Compound & Symmetry & System & Method & Average DOS within approximately ±0.2 eV of the Fermi level [states/eV per atom] \\
\hline
W₃Mo₂(010) surface & Fmmm & film thickness 4.5 Å & PBEsol & 1.026 \\
CuSe (copper(II) selenide) & P4/nmm & 2D sheet, 1 monolayer & PBE+D3(BJ) & 0.634 \\
WAlAs & I4mm & (110) surface, 9.3 Å film & PBEsol & 0.617 \\
TiMoN₂(10-10) surface & P-3m1 & film thickness 4.9 Å & PBE & 0.510 \\